Ag1 As1 Co1 [Pnma] by r2SCAN+rVV10 => atomic volume 15 Å3/atom
Au1 Ge1 Nb1 O5 [P-3] by r2SCAN meta-GGA => mass density 7.67 g/cm^3, energy above the convex hull of competing phases 92 meV per atom, atomization energy per atom 5.36 eV/atom
Ga(HF2)F2 [P21/c] by r2SCAN+rVV10 => mass density 3.87 g/cm^3, energy above the convex hull of competing phases 18 meV per atom, atomization energy per atom 3.99 eV/atom
Os3 Zr1 [Pm-3m] by the RPA on the bulk modulus (on r2SCAN's orbitals) => B<sub>0</sub> (RPA) 284 GPa